Simulation summary

compound & symmetry & system & functional & remark & energy of formation [eV] \\
\hline
FeAl₂B₆ & C2/m & neutral B on the Al site, 27-atom cell, from the pure elements & MACE-MPA-0 (machine-learned potential) & - & 1.84 \\
VMoN2 & P-3m1 & neutral N interstitial, 36-atom cell, from the pure elements & PBEsol & - & 3.20 \\
PbB2SnO6 & R-3 & neutral B vacancy, 40-atom cell, from the pure elements & PET-OMat-S (machine-learned potential) & - & 9.67 \\
Sr₂ScVO₆ & I4/m & neutral vacant O site (6-fold site), 30-atom cell, from the pure elements & PBE & - & 3.65 \\
R8 silicon & R-3 & neutral interstitial Si, 32-atom cell, from the pure elements & CHGNet 0.3.0 (machine-learned potential) & - & 0.71 \\
GeSiO4 & Cmmm & neutral O vacancy (next to 2 Ge and 1 Si), under -1.5% of biaxial strain in the (001) plane ({001} on the underlying tetragonal axes), 24-atom cell, from the pure elements & RPBE & doubtful: it includes the strain energy of another functional's geometry & 4.02 \\
TlBiF₄ & P2₁ & neutral Tl on the Bi site, 24-atom cell, from the pure elements & rSCAN & doubtful: it includes the strain energy of another functional's geometry & 2.28 \\
Si5C3Ge2 & Cm & neutral C vacancy (site 3 of 3), 30-atom cell, from the pure elements & r2SCAN+rVV10 & doubtful: it includes the strain energy of another functional's geometry & -1.02 \\
1T-titanium diselenide & - & neutral F interstitial defect, 27-atom cell, from the pure elements & PET-MAD-S 1.6 (machine-learned potential) & doubtful: it includes the strain energy of another functional's geometry & -1.34 \\
anti-rutile dititanium nitride & - & neutral vacant Ti site, 24-atom cell, N-rich & SevenNet-l3i5 (machine-learned potential) & - & 0.83 \\
GeSb2Se2Te2 & R3m & neutral F interstitial, 28-atom cell, from the pure elements & rev-vdW-DF2 & - & -2.23 \\
V₂TaMoC₄ & C2/m & neutral vacant Mo site, 32-atom cell, from the pure elements & PET-OMAD-S (machine-learned potential) & - & 2.83 \\
SiGe & P1 & neutral vacant Ge site (site 3 of 4), 32-atom cell, Ge-rich & MACE-MPA-0 (machine-learned potential) & - & 2.10 \\
antiperovskite Na₃OCl & - & neutral vacant O site, 40-atom cell, from the pure elements & vdW-DF-C09 & doubtful: it includes the strain energy of another functional's geometry & 5.39 \\
GeSi15 & Cm & neutral Si vacancy (site 3 of 15), 48-atom cell, Si-rich & PBE & doubtful: it includes the strain energy of another functional's geometry & 3.63 \\
NbS₂Cl₂ & C2/m & neutral vacant S site (site 1 of 2), 30-atom cell, from the pure elements & PBE+D3(BJ) & - & 0.83 \\
CuPt-ordered InGaAs₂ & - & neutral As on the In site, 28-atom cell, from the pure elements & PET-OMat-S (machine-learned potential) & - & 1.34 \\
LaYO3 & P3m1 & neutral Y-on-La antisite, 30-atom cell, from the pure elements & MACE-MPA-0 (machine-learned potential) & - & -0.18 \\
W2SSe3 & P-6m2 & neutral Se vacancy (site 1 of 3), 36-atom cell, from the pure elements & PBE+D3(BJ) & - & 3.00 \\
body-centered cubic molybdenum & - & neutral N interstitial defect, 32-atom cell, from the pure elements & r2SCAN+rVV10 & - & 0.51 \\
MgZn₇O₈ & Amm2 & neutral Mg on the Zn site (site 3 of 4), 32-atom cell, from the pure elements & PBEsol & - & -2.37 \\
In6P3As2Sb & P-4m2 & neutral In vacancy (site 2 of 3), 24-atom cell, from the pure elements & PET-OMat-S (machine-learned potential) & - & 2.16 \\
ZrNi₅ & F-43m & neutral Zr on the Ni site (16-fold site), 24-atom cell, Zr-rich & r2SCAN & doubtful: it includes the strain energy of another functional's geometry & -0.96 \\
WTiSe₄ & P-6m2 & neutral vacant Se site (next to 3 W), 24-atom cell, from the pure elements & PBE & doubtful: it includes the strain energy of another functional's geometry & 3.25 \\
ZrMoS₄ & Pmma & neutral vacant Zr site, 24-atom cell, from the pure elements & PBE+D3(BJ) & - & 6.62 \\
InGa₃O₆ & Cm & neutral vacant O site (site 1 of 6), 30-atom cell, from the pure elements & MACE-MPA-0 (machine-learned potential) & - & 4.55 \\
WMoTe₄ & P-3m1 & neutral W on the Te site (site 2 of 4), 36-atom cell, from the pure elements & MACE-MPA-0 (machine-learned potential) & doubtful: it includes the strain energy of another functional's geometry & 3.72 \\
ScTaGe2Te2 & P4mm & neutral Te-on-Ge antisite, 24-atom cell, from the pure elements & PET-OMat-S (machine-learned potential) & - & 0.70 \\
TiRhCu₂Al₈ & P422 & neutral O interstitial defect, 24-atom cell, from the pure elements & r2SCAN & doubtful: it includes the strain energy of another functional's geometry & -4.36 \\
1:2 ordered perovskite barium magnesium niobate & - & neutral vacant O site (next to 2 Nb), 30-atom cell, from the pure elements & SevenNet-l3i5 (machine-learned potential) & - & 5.35 \\
MgZnO2 & R-3m & neutral O vacancy, 28-atom cell, from the pure elements & PBE & - & 4.90 \\
4H-BaMnO3 & P63/mmc & neutral Mn vacancy, 40-atom cell, from the pure elements & PBEsol & not the ground state; doubtful & 5.57 \\